- tetragonal Cs1 Cu1 K4 O2 Se1 (space group P4/mmm), uniaxial strain ∥ [001]: +1.5%: HSE calculated bandgap energy 2.53 eV
- rhombohedral Al1 As2 B1 (space group R3m): PBEsol0 calculated bandgap energy 1.62 eV